Relaxed structures from a DFT study of these cases:
- an In dangling bond (backed by two P and one O) with added F near the interface of HfO2 on In-terminated InP(001)
- an In dangling bond (backed by two P and one O) near the interface of HfO2 on In-terminated InP(001)

They can include metastable forms and reference structures, such as a clean host or a free molecule. Learned potentials proposed many of the starting structures, and made any amorphous part.

A periodic cell (FH2Hf40In48O91P40, charge +1), relaxed in r2SCAN:
222
Lattice="11.8136 0 0 0 11.8136 0 -0.8021 0.7051 27.9106" pbc="T T T"
H 9.452 10.402 0.046
In 9.141 5.57 0.142
O 1.342 1.594 0.229
In 11.666 8.81 0.213
In 5.26 9.205 0.195
In 8.709 0.092 0.55
In 11.498 3.068 0.691
In 2.727 0.104 1.127
P 7.153 4.465 1.48
P 1.283 4.791 1.649
P 3.946 7.534 1.603
P 10.029 7.469 1.62
P 6.905 10.484 1.753
P 4.306 1.888 1.854
P 1.035 10.329 1.98
P 10.004 1.596 2.093
In 5.541 5.999 2.884
In 8.464 8.952 3.079
In 2.601 3.288 3.209
In 11.538 6.074 3.179
In 5.587 0.166 3.306
In 8.417 3.102 3.277
In 2.634 8.896 3.338
In 11.478 11.899 3.464
P 6.907 7.479 4.497
P 1.221 1.673 4.714
P 10.017 4.577 4.667
P 4.174 4.664 4.663
P 9.923 10.351 4.739
P 7.038 1.618 4.816
P 1.119 7.491 4.802
P 4.085 10.483 4.754
In 8.082 5.673 5.783
In 2.658 0.203 6.223
In 5.497 3.101 6.199
In 11.479 3.082 6.186
In 2.681 6.06 6.204
In 5.585 8.968 6.172
In 11.615 9.142 6.21
In 8.547 11.917 6.22
F 9.116 7.269 6.952
P 1.151 4.589 7.634
P 10.038 1.583 7.681
P 4.09 1.668 7.716
P 6.979 4.543 7.726
P 4.099 7.561 7.703
P 7.09 10.421 7.678
P 1.198 10.591 7.74
P 10.284 7.889 8.006
In 8.558 3.073 9.128
In 5.619 11.971 9.083
In 2.617 3.174 9.164
In -0.237 6.017 9.222
In 5.563 6.115 9.207
In 2.628 9.047 9.194
In 11.51 12.003 9.261
In 8.543 9.176 9.389
P 7.071 1.604 10.598
P 10.01 4.579 10.589
P 4.14 10.558 10.579
P 1.166 1.736 10.671
P 4.02 4.682 10.68
P 7.09 7.547 10.684
P 1.125 7.602 10.688
P 10.113 10.521 10.832
In 5.524 3.096 11.98
In 2.69 12.052 12.044
In 8.58 6.021 12.134
In 5.589 9.098 12.071
In -0.255 3.273 12.153
In 8.531 11.977 12.161
In 2.529 6.15 12.258
In -0.325 8.93 12.385
P 6.983 4.531 13.447
P 10.014 1.743 13.487
P 1.33 10.56 13.539
P 4.158 1.662 13.608
P 4.107 7.724 13.577
P 7.025 10.516 13.618
P 0.951 4.802 13.789
P 9.983 7.34 13.759
In 11.374 11.9 14.718
In 2.82 3.448 14.757
In 5.626 6.141 14.822
In 8.309 2.944 14.883
In 8.407 8.909 15.016
In 2.97 9.398 15.124
In 5.753 12.138 15.125
O 10.197 10.211 15.169
O 3.986 5.081 15.6
In 11.01 6.028 15.811
O 7.241 1.509 15.938
O 9.492 4.364 15.904
O 7.105 7.187 15.89
O 4.471 10.632 16.045
H 2.115 8.948 16.542
O -0.392 7.962 16.732
O 2.503 3.094 16.807
O -0.171 11.845 16.773
O 0.954 5.668 17.14
Hf 10.724 9.886 17.058
O 8.629 9.065 17.162
Hf 3.131 5.13 17.439
O 5.067 1.177 17.573
O 7.003 3.65 17.688
Hf 8.934 4.115 17.807
O 3.005 7.135 17.847
O 6.825 11.263 17.781
O 9.113 2.072 17.916
O 10.261 5.791 17.941
Hf 7.199 7.418 17.88
O -0.054 2.854 17.959
Hf 4.846 10.878 17.978
Hf 7.112 1.543 18.148
Hf 3.401 2.034 18.237
Hf 0.986 7.57 18.232
O 4.4 3.873 18.347
O 5.833 8.825 18.272
O 9.757 11.158 18.316
Hf 10.932 1.106 18.39
O 5.475 6.327 18.354
O 0.589 9.564 18.35
O 2.94 11.804 18.427
Hf 0.074 4.575 18.815
O 7.848 5.623 18.957
Hf 8.114 10.202 19.023
O 2.049 4.874 19.216
Hf 5.987 4.583 19.446
Hf 4.256 7.681 19.421
O 8.51 8.002 19.404
O 3.988 9.789 19.538
O 9.932 4.174 19.622
O 0.46 11.92 19.618
Hf 1.875 10.458 19.678
O 6.301 2.604 19.835
O -0.201 6.874 19.891
O 2.151 8.199 19.948
O 7.733 12.289 19.892
Hf 9.524 6.357 20.029
O 3.09 2.493 20.154
O 10.404 1.514 20.517
O 4.165 5.636 20.503
O 6.806 9.832 20.62
O 9.508 10.147 20.604
O 5.009 12.123 20.645
O 0.322 4.068 20.797
Hf 2.33 4.312 21.169
O 0.55 9.909 21.346
Hf 10.961 11.489 21.252
Hf 6.776 1.419 21.399
O 4.859 8.017 21.384
Hf 4.981 10.236 21.427
Hf 10.251 3.307 21.483
O 6.498 5.009 21.486
O 2.839 11.103 21.492
O 9.314 5.238 21.745
Hf 0.991 7.803 21.706
Hf 3.392 1.27 21.755
O 8.244 2.756 22.039
Hf 8.216 9.907 22.114
O 1.988 2.688 22.319
Hf 5.019 6.149 22.33
O 1.833 5.994 22.358
O 5.019 2.111 22.523
O 8.22 7.984 22.495
O 6.722 11.421 22.595
O 0.442 12.28 22.613
O 9.676 11.228 22.836
O -0.476 7.722 22.924
O 2.305 8.764 22.978
O 3.921 4.54 23.065
Hf 7.863 4.63 23.155
O -0.589 3.414 23.266
Hf 1.632 10.695 23.258
O 4.623 10.212 23.41
O 2.743 0.762 23.752
Hf 0.777 2.069 23.91
O 6.523 6.076 23.856
O 4.031 6.805 24.133
O 6.565 3.29 24.341
O 9.091 5.962 24.322
O 8.04 9.859 24.258
O -0.055 10.027 24.294
Hf 4.62 3.008 24.4
Hf 2.227 5.672 24.395
Hf 8.045 7.76 24.477
O 8.979 3.444 24.554
Hf 6.255 10.908 24.599
O 10.849 0.922 24.739
O 2.194 3.594 24.692
O 0.193 5.905 24.791
O 5.991 8.477 24.752
Hf 3.74 8.82 24.758
Hf 9.883 10.808 24.802
O 5.228 0.923 24.925
Hf -0.12 8.045 24.888
Hf 10.444 4.669 25.147
O 2.46 10.375 25.118
O 7.969 12.058 25.244
O 1.964 7.612 25.275
O 9.797 8.59 25.383
Hf 7.842 2.167 25.598
Hf 5.492 6.563 25.708
Hf 3.41 12.092 25.768
O 1.439 1.229 25.904
O -0.071 3.247 25.892
O 4.972 4.629 25.956
O 4.846 10.45 26.08
O 3.722 2.384 26.401
O 7.339 6.899 26.388
Hf -0.602 1.195 26.631
Hf 1.853 3.276 26.682
O 2.239 5.233 26.69
O 4.188 7.818 26.654
O 10.676 11.076 26.756
O 9.425 2.033 26.956
O 9.787 5.031 27.11
O 0.175 8.179 27.053
O 6.744 2.241 27.293
In 1.986 7.175 27.469
O 3.134 11.559 27.735
In 5.122 3.455 27.789

A periodic cell (FH2Hf40In48O91P40, charge -1), relaxed in r2SCAN:
222
Lattice="11.8136 0 0 0 11.8136 0 -0.8021 0.7051 27.9106" pbc="T T T"
O 1.323 1.609 0.217
In 9.135 5.583 0.161
In 11.667 8.817 0.23
In 5.264 9.25 0.23
H 9.559 10.468 0.189
In 8.739 0.154 0.595
In 11.522 3.113 0.727
In 2.719 0.122 1.134
P 7.149 4.496 1.489
P 1.311 4.835 1.64
P 3.996 7.545 1.62
P 10.025 7.484 1.623
P 6.913 10.538 1.739
P 4.296 1.915 1.828
P 1.029 10.352 1.975
P 10.001 1.69 2.124
In 5.622 6.053 2.984
In 8.456 8.998 3.088
In 2.627 3.331 3.217
In 11.538 6.077 3.197
In 5.584 0.204 3.309
In 8.411 3.199 3.347
In 2.641 8.912 3.332
In 11.483 0.139 3.459
P 7.027 7.504 4.585
P 1.238 1.708 4.699
P 4.184 4.703 4.67
P 10 4.655 4.701
P 9.925 10.405 4.695
P 4.082 10.507 4.731
P 7.034 1.649 4.808
P 1.124 7.512 4.775
In 5.617 9.011 6.15
In 2.626 0.191 6.221
In 11.496 3.15 6.165
In 5.547 3.173 6.207
In 2.646 6.066 6.215
In 8.501 6.102 6.167
In 11.454 9.02 6.204
In 8.525 11.917 6.215
P 10.037 1.612 7.616
P 9.981 7.547 7.63
P 4.114 7.573 7.648
P 4.09 1.688 7.676
P 1.114 4.638 7.663
P 7.042 4.622 7.685
P 7.102 10.415 7.685
P 1.12 10.523 7.666
In 5.609 11.964 9.042
In 8.535 3.068 9.089
In 2.582 3.173 9.127
In 2.628 9.045 9.129
In 5.53 6.083 9.175
In 11.417 6.145 9.219
In 11.487 12.004 9.188
In 8.616 8.932 9.282
P 4.112 10.566 10.538
P 7.052 1.592 10.562
P 1.158 1.7 10.631
P 10.018 4.487 10.561
P 1.212 7.56 10.625
P 4.006 4.64 10.657
P 6.983 7.528 10.659
F 10.008 7.525 10.744
P 10.067 10.512 10.682
In 5.53 3.086 11.957
In 8.634 6.065 12.011
In 5.53 9.082 12.027
In 2.65 12.016 12.027
In -0.266 3.216 12.124
In 8.531 11.939 12.064
In 2.539 6.122 12.225
In 11.38 8.805 12.169
P 7.01 4.528 13.395
P 9.996 1.681 13.463
P 1.275 10.475 13.464
P 4.148 1.635 13.574
P 4.087 7.707 13.583
P 7.033 10.473 13.557
P 0.947 4.764 13.757
P 9.97 7.296 13.785
In 2.823 3.426 14.728
In 11.371 11.831 14.673
In 8.287 2.913 14.834
In 5.63 6.105 14.767
In 8.393 8.868 14.992
In 5.77 12.099 15.039
In 2.926 9.405 15.086
O 10.148 10.195 15.187
O 3.988 5.058 15.593
In 10.999 6.004 15.781
O 7.207 1.49 15.932
O 9.484 4.306 15.894
O 7.078 7.154 15.893
O 4.466 10.636 16.013
H 2.148 8.982 16.566
O -0.4 7.947 16.74
O 2.498 3.078 16.791
O -0.199 11.818 16.756
O 0.941 5.648 17.131
Hf 10.695 9.861 17.052
O 8.599 9.045 17.164
Hf 3.117 5.109 17.415
O 5.05 1.162 17.616
O 6.983 3.624 17.691
Hf 8.915 4.086 17.784
O 2.99 7.112 17.843
O 6.808 11.24 17.783
O 9.1 2.045 17.914
O 10.247 5.764 17.925
Hf 7.179 7.4 17.867
Hf 4.825 10.865 17.942
O -0.043 2.82 17.962
Hf 7.093 1.52 18.138
Hf 3.376 2.02 18.234
Hf 0.972 7.558 18.223
O 4.381 3.859 18.346
O 5.809 8.807 18.263
O 9.74 11.134 18.325
Hf 10.921 1.076 18.367
O 5.46 6.313 18.368
O 0.57 9.55 18.359
O 2.915 11.787 18.411
Hf 0.063 4.553 18.797
O 7.834 5.601 18.937
Hf 8.095 10.179 19.021
O 2.035 4.849 19.204
Hf 5.974 4.562 19.438
Hf 4.239 7.671 19.412
O 8.495 7.979 19.404
O 3.976 9.783 19.529
O 9.92 4.147 19.602
O 0.445 11.907 19.615
Hf 1.861 10.444 19.669
O 6.29 2.587 19.84
O -0.215 6.859 19.879
O 2.14 8.187 19.947
O 7.714 12.269 19.895
Hf 9.513 6.332 20.001
O 3.071 2.474 20.153
O 10.387 1.495 20.512
O 4.14 5.612 20.51
O 6.789 9.815 20.625
O 9.493 10.128 20.608
O 4.995 12.113 20.67
O 0.305 4.061 20.787
Hf 2.311 4.303 21.159
Hf 10.946 11.476 21.247
O 0.536 9.896 21.344
Hf 6.761 1.404 21.399
O 4.842 8 21.375
Hf 4.963 10.221 21.424
Hf 10.237 3.289 21.467
O 6.487 4.996 21.479
O 2.824 11.09 21.49
O 9.298 5.223 21.724
Hf 0.979 7.791 21.707
Hf 3.379 1.26 21.76
O 8.234 2.743 22.042
Hf 8.203 9.898 22.117
O 1.973 2.681 22.317
Hf 5.007 6.135 22.325
O 1.819 5.98 22.358
O 5.003 2.106 22.527
O 8.204 7.976 22.498
O 6.714 11.409 22.606
O 0.429 12.268 22.61
O 9.663 11.223 22.835
O -0.48 7.712 22.932
O 2.289 8.752 22.977
O 3.915 4.533 23.078
O -0.609 3.393 23.247
Hf 7.857 4.618 23.151
Hf 1.62 10.684 23.254
O 4.613 10.188 23.41
O 2.729 0.75 23.749
O 6.517 6.066 23.848
Hf 0.757 2.065 23.909
O 4.026 6.803 24.123
O 6.557 3.277 24.334
O 9.087 5.949 24.305
O 8.04 9.847 24.261
O -0.065 10.017 24.29
Hf 4.611 3.002 24.405
Hf 2.222 5.664 24.401
Hf 8.044 7.747 24.48
O 8.966 3.438 24.567
Hf 6.245 10.884 24.605
O 10.836 0.912 24.74
O 2.18 3.584 24.685
O 0.181 5.896 24.796
O 5.993 8.475 24.762
Hf 3.726 8.807 24.776
Hf 9.879 10.8 24.804
O 5.222 0.902 24.926
Hf -0.118 8.036 24.9
O 2.445 10.366 25.116
Hf 10.427 4.666 25.166
O 1.959 7.599 25.279
O 7.954 12.033 25.266
O 9.794 8.57 25.385
Hf 7.825 2.149 25.599
Hf 5.49 6.552 25.705
Hf 3.399 12.085 25.768
O 1.428 1.218 25.906
O -0.077 3.23 25.863
O 4.965 4.621 25.949
O 4.826 10.431 26.086
O 3.716 2.378 26.383
O 7.343 6.874 26.378
Hf -0.618 1.194 26.636
O 4.178 7.784 26.642
Hf 1.848 3.265 26.677
O 2.232 5.224 26.676
O 10.671 11.067 26.744
O 9.407 2.02 26.95
O 9.793 5.043 27.114
O 0.191 8.197 27.056
O 6.736 2.257 27.288
In 1.987 7.161 27.504
O 3.125 11.578 27.734
In 5.121 3.474 27.803

A periodic cell (FH2Hf40In48O91P40, net moment 1 μB), relaxed in r2SCAN:
222
Lattice="11.8136 0 0 0 11.8136 0 -0.8021 0.7051 27.9106" pbc="T T T"
H 9.517 10.45 0.138
O 1.332 1.597 0.225
In 9.14 5.588 0.159
In 11.658 8.815 0.226
In 5.251 9.215 0.208
In 8.722 0.135 0.588
In 11.492 3.074 0.706
In 2.721 0.11 1.134
P 7.153 4.494 1.486
P 1.287 4.801 1.628
P 3.973 7.533 1.631
P 10.027 7.482 1.636
P 6.897 10.515 1.73
P 4.298 1.904 1.838
P 1.025 10.341 1.982
P 9.99 1.648 2.139
In 5.608 6.036 2.966
In 8.44 8.99 3.079
In 2.609 3.313 3.205
In 11.54 6.055 3.188
In 5.58 0.182 3.303
In 8.405 3.183 3.332
In 2.623 8.902 3.341
In 11.481 0.107 3.475
P 6.996 7.507 4.57
P 1.227 1.69 4.71
P 10.005 4.631 4.692
P 4.176 4.684 4.654
P 9.9 10.38 4.732
P 4.067 10.498 4.739
P 7.023 1.64 4.796
P 1.111 7.484 4.801
In 8.466 6.077 6.101
In 2.613 0.176 6.229
In 5.517 3.143 6.193
In 11.483 3.124 6.168
In 2.699 6.076 6.209
In 5.589 8.997 6.151
In 11.47 9.02 6.22
In 8.539 11.967 6.215
P 1.179 4.596 7.627
P 7.006 4.59 7.641
P 7.053 10.486 7.649
P 10.038 1.624 7.672
P 4.071 1.675 7.682
P 4.124 7.574 7.7
P 1.113 10.515 7.7
P 9.871 7.45 7.778
F 8.807 6.352 8.894
In 8.556 3.156 9.109
In 5.599 12.01 9.077
In 2.619 3.169 9.16
In -0.228 6.07 9.16
In 5.613 6.103 9.194
In 2.621 9.049 9.168
In 8.519 9.106 9.221
In 11.489 11.992 9.229
P 7.087 1.623 10.572
P 10.085 4.564 10.606
P 4.126 10.569 10.561
P 1.161 1.713 10.651
P 4.029 4.679 10.667
P 1.145 7.592 10.675
P 7.052 7.598 10.702
P 10.08 10.45 10.729
In 5.535 3.095 11.965
In 2.679 12.045 12.032
In 8.59 6.028 12.067
In 5.551 9.108 12.072
In 8.53 11.929 12.083
In -0.243 3.237 12.159
In 2.528 6.133 12.242
In -0.338 8.917 12.327
P 7.001 4.537 13.424
P 10 1.692 13.451
P 1.315 10.543 13.522
P 4.163 1.655 13.594
P 4.084 7.72 13.589
P 7.029 10.509 13.601
P 9.981 7.332 13.737
P 0.961 4.778 13.792
In 11.365 11.878 14.706
In 8.316 2.927 14.848
In 2.84 3.441 14.754
In 5.632 6.137 14.795
In 8.407 8.893 14.998
In 2.955 9.401 15.124
In 5.769 12.132 15.094
O 10.185 10.198 15.175
O 4.006 5.072 15.607
In 11.022 6.017 15.783
O 7.233 1.517 15.938
O 9.5 4.337 15.89
O 7.102 7.178 15.888
O 4.475 10.64 16.034
H 2.135 8.999 16.58
O -0.382 7.954 16.724
O 2.511 3.092 16.808
O -0.18 11.833 16.768
O 0.96 5.661 17.137
Hf 10.714 9.872 17.056
O 8.624 9.056 17.159
Hf 3.136 5.126 17.435
O 5.066 1.175 17.596
O 7.001 3.645 17.695
Hf 8.934 4.107 17.79
O 3.005 7.132 17.846
O 6.824 11.259 17.781
O 9.114 2.066 17.915
O 10.265 5.78 17.924
Hf 7.198 7.415 17.873
O -0.04 2.838 17.962
Hf 4.843 10.877 17.965
Hf 7.11 1.54 18.147
Hf 3.397 2.031 18.243
Hf 0.985 7.564 18.229
O 5.832 8.824 18.27
O 9.752 11.149 18.319
Hf 10.931 1.095 18.383
O 4.399 3.871 18.355
O 5.474 6.326 18.362
O 0.575 9.555 18.362
O 2.934 11.8 18.423
Hf 0.077 4.567 18.804
O 7.851 5.62 18.944
Hf 8.109 10.196 19.024
O 2.049 4.87 19.215
Hf 5.99 4.58 19.446
Hf 4.254 7.68 19.422
O 8.51 7.997 19.403
O 3.988 9.789 19.536
O 9.932 4.168 19.609
O 0.457 11.916 19.618
Hf 1.872 10.453 19.676
O 6.302 2.602 19.841
O -0.203 6.868 19.884
O 2.15 8.196 19.95
O 7.729 12.285 19.896
Hf 9.525 6.348 20.015
O 3.085 2.49 20.159
O 10.401 1.509 20.515
O 4.159 5.633 20.51
O 6.802 9.83 20.624
O 9.503 10.145 20.607
O 5.007 12.124 20.659
O 0.319 4.069 20.791
Hf 2.325 4.314 21.169
O 0.548 9.906 21.348
Hf 10.958 11.487 21.253
Hf 6.773 1.418 21.403
O 4.855 8.015 21.385
Hf 4.976 10.234 21.429
Hf 10.249 3.304 21.475
O 6.499 5.01 21.485
O 2.836 11.101 21.492
O 9.312 5.236 21.733
Hf 0.991 7.801 21.711
Hf 3.391 1.27 21.762
O 8.245 2.756 22.042
Hf 8.213 9.909 22.118
O 1.985 2.69 22.322
Hf 5.019 6.148 22.333
O 1.831 5.991 22.363
O 5.017 2.114 22.529
O 8.215 7.986 22.499
O 6.721 11.421 22.603
O 0.438 12.279 22.615
O 9.673 11.231 22.838
O -0.472 7.722 22.933
O 2.3 8.761 22.983
O 3.925 4.541 23.075
Hf 7.866 4.629 23.157
O -0.595 3.408 23.255
Hf 1.63 10.695 23.258
O 4.622 10.205 23.413
O 2.74 0.759 23.752
Hf 0.77 2.074 23.912
O 6.525 6.075 23.857
O 4.032 6.809 24.136
O 6.57 3.286 24.342
O 9.093 5.961 24.313
O 8.042 9.859 24.262
O -0.057 10.029 24.294
Hf 4.623 3.011 24.409
Hf 2.229 5.673 24.407
Hf 8.048 7.759 24.482
O 8.981 3.447 24.565
Hf 6.253 10.904 24.606
O 10.841 0.924 24.742
O 2.19 3.594 24.692
O 0.191 5.908 24.8
O 5.995 8.48 24.76
Hf 3.736 8.819 24.772
Hf 9.883 10.809 24.805
O 5.227 0.918 24.928
Hf -0.112 8.049 24.899
O 2.454 10.376 25.118
Hf 10.438 4.677 25.166
O 1.967 7.611 25.288
O 7.966 12.053 25.263
O 9.8 8.586 25.385
Hf 7.844 2.166 25.607
Hf 5.496 6.565 25.714
Hf 3.406 12.094 25.771
O 1.435 1.228 25.905
O -0.071 3.244 25.88
O 4.975 4.63 25.955
O 4.837 10.446 26.082
O 3.722 2.386 26.395
O 7.347 6.894 26.386
Hf -0.605 1.195 26.636
Hf 1.852 3.274 26.685
O 2.243 5.232 26.683
O 4.191 7.814 26.658
O 10.675 11.074 26.751
O 9.427 2.041 26.968
O 9.784 5.042 27.115
O 0.184 8.194 27.06
O 6.747 2.261 27.295
In 1.98 7.165 27.502
O 3.123 11.565 27.734
In 5.124 3.473 27.802

A periodic cell (FH2Hf40In48O91P40, charge +1), relaxed in r2SCAN:
222
Lattice="11.8136 0 0 0 11.8136 0 -0.8021 0.7051 27.9106" pbc="T T T"
In 9.164 5.589 0.139
O 1.339 1.62 0.224
In 11.675 8.836 0.232
In 5.285 9.267 0.223
H 9.73 10.494 0.43
In 8.82 0.194 0.596
In 11.581 3.163 0.714
In 2.742 0.139 1.124
P 7.177 4.511 1.475
P 10.055 7.479 1.629
P 4.032 7.562 1.622
P 1.368 4.869 1.652
P 6.961 10.562 1.701
P 4.326 1.923 1.835
P 1.061 10.367 1.976
P 10.05 1.766 2.122
In 5.687 6.085 2.947
In 8.487 9.016 3.047
In 2.669 3.348 3.209
In 11.587 6.101 3.19
In 5.631 0.213 3.281
In 8.432 3.236 3.333
In 2.686 8.941 3.313
In 11.527 0.191 3.409
P 4.267 4.715 4.636
P 7.079 7.525 4.593
P 9.946 10.472 4.641
P 1.27 1.734 4.707
P 10.035 4.682 4.702
P 4.126 10.529 4.73
P 7.071 1.668 4.799
P 1.171 7.544 4.78
In 11.482 3.142 6.134
In 2.775 6.108 6.134
In 5.639 9.011 6.128
In 11.505 9.138 6.109
In 2.671 0.221 6.204
In 5.6 3.196 6.192
In 8.562 6.123 6.165
In 8.567 11.952 6.19
P 1.249 4.598 7.56
P 10.036 7.675 7.58
P 10.058 1.621 7.662
P 4.135 1.713 7.668
P 7.095 4.642 7.695
P 4.159 7.59 7.686
P 7.114 10.449 7.66
P 1.165 10.556 7.663
In 0.117 6.497 8.721
In 5.592 11.952 9.039
In 8.413 2.95 9.084
In 2.656 3.176 9.147
In 2.669 9.096 9.14
In 5.6 6.097 9.192
In 8.595 9.02 9.203
In 11.504 11.973 9.205
F 10.276 5.45 9.8
P 7.002 1.525 10.622
P 1.173 1.716 10.613
P 4.147 10.558 10.568
P 4.048 4.668 10.667
P 7.122 7.522 10.671
P 1.191 7.637 10.67
P 10.081 10.437 10.711
P 9.692 4.283 10.873
In 5.489 3.052 11.995
In 5.606 9.077 12.032
In 2.668 12.029 12.022
In 8.523 11.879 12.098
In -0.178 3.203 12.182
In 2.551 6.117 12.222
In 8.408 5.991 12.298
In 11.444 8.914 12.318
P 9.979 1.692 13.43
P 4.099 7.723 13.543
P 1.291 10.534 13.499
P 4.113 1.626 13.62
P 6.864 4.463 13.564
P 7.011 10.489 13.611
P 0.955 4.802 13.77
P 9.969 7.318 13.755
In 11.35 11.874 14.703
In 2.8 3.433 14.769
In 8.311 2.889 14.894
In 5.56 6.157 14.87
In 8.392 8.893 15.02
In 2.945 9.388 15.093
In 5.733 12.112 15.122
O 10.179 10.188 15.166
O 3.918 5.089 15.607
In 10.978 6.019 15.825
O 7.234 1.461 15.941
O 9.485 4.325 15.897
O 7.085 7.178 15.89
O 4.448 10.608 16.038
H 2.078 8.909 16.491
O -0.421 7.947 16.742
O 2.477 3.079 16.815
O -0.195 11.838 16.758
O 0.926 5.654 17.142
Hf 10.709 9.876 17.057
O 8.61 9.049 17.163
Hf 3.102 5.12 17.459
O 5.048 1.159 17.568
O 6.982 3.629 17.685
Hf 8.909 4.097 17.804
O 2.978 7.129 17.847
O 6.8 11.242 17.788
O 9.093 2.055 17.912
O 10.229 5.774 17.934
Hf 7.177 7.404 17.883
O -0.076 2.843 17.961
Hf 4.822 10.858 17.975
Hf 7.092 1.522 18.153
Hf 3.383 2.017 18.238
Hf 0.959 7.556 18.241
O 4.378 3.857 18.347
O 5.448 6.308 18.341
O 5.806 8.806 18.272
O 0.583 9.553 18.337
O 9.738 11.146 18.309
Hf 10.914 1.093 18.389
O 2.922 11.787 18.426
Hf 0.046 4.564 18.82
O 7.821 5.608 18.956
Hf 8.098 10.188 19.026
O 2.018 4.876 19.227
Hf 5.964 4.567 19.448
Hf 4.234 7.666 19.422
O 8.482 7.989 19.406
O 3.967 9.774 19.54
O 9.905 4.161 19.621
O 0.442 11.905 19.612
Hf 1.858 10.442 19.683
O 6.284 2.588 19.836
O -0.234 6.86 19.89
O 7.718 12.276 19.893
Hf 9.494 6.342 20.037
O 2.127 8.184 19.952
O 3.068 2.483 20.151
O 10.389 1.502 20.511
O 4.15 5.625 20.497
O 6.792 9.822 20.623
O 9.499 10.138 20.599
O 4.994 12.108 20.647
O 0.297 4.056 20.8
Hf 2.306 4.304 21.178
O 0.534 9.899 21.345
Hf 10.949 11.481 21.257
Hf 6.757 1.403 21.404
O 4.846 8.004 21.379
Hf 4.966 10.222 21.431
Hf 10.23 3.292 21.484
O 6.481 4.989 21.484
O 2.824 11.092 21.494
O 9.293 5.219 21.744
Hf 0.973 7.794 21.72
Hf 3.373 1.26 21.754
O 8.23 2.736 22.048
Hf 8.209 9.895 22.112
O 1.967 2.677 22.317
Hf 5.008 6.138 22.328
O 1.816 5.984 22.361
O 5.001 2.097 22.52
O 8.222 7.969 22.484
O 6.713 11.409 22.603
O 0.434 12.271 22.615
O 9.662 11.229 22.835
O -0.486 7.715 22.943
O 2.289 8.756 22.98
O 3.907 4.531 23.06
Hf 7.846 4.609 23.165
O -0.617 3.402 23.268
Hf 1.622 10.686 23.264
O 4.609 10.195 23.413
O 2.739 0.761 23.753
O 6.516 6.072 23.847
Hf 0.758 2.062 23.916
O 4.027 6.803 24.124
O 8.046 9.84 24.245
O 6.543 3.278 24.327
O 9.082 5.942 24.309
O -0.064 10.016 24.292
Hf 4.599 2.999 24.394
Hf 2.219 5.672 24.405
Hf 8.05 7.744 24.472
O 8.949 3.429 24.587
Hf 6.253 10.872 24.606
O 10.839 0.916 24.742
O 2.177 3.59 24.682
O 0.184 5.9 24.798
O 5.996 8.481 24.759
Hf 3.726 8.81 24.773
Hf 9.88 10.798 24.804
O 5.242 0.909 24.933
Hf -0.12 8.038 24.912
Hf 10.434 4.656 25.144
O 2.449 10.372 25.12
O 1.961 7.606 25.279
O 7.954 12.005 25.299
O 9.792 8.571 25.395
Hf 7.795 2.132 25.593
Hf 5.493 6.557 25.704
Hf 3.41 12.089 25.765
O 1.432 1.221 25.907
O -0.082 3.231 25.881
O 4.964 4.627 25.946
O 4.83 10.433 26.083
O 3.72 2.383 26.382
O 7.346 6.882 26.377
Hf -0.615 1.195 26.638
O 4.177 7.786 26.644
Hf 1.854 3.272 26.671
O 2.233 5.231 26.682
O 10.677 11.068 26.738
O 9.387 1.983 26.95
O 9.821 5.052 27.108
O 0.206 8.208 27.07
O 6.748 2.268 27.301
In 2.013 7.18 27.493
O 3.145 11.591 27.735
In 5.129 3.48 27.789
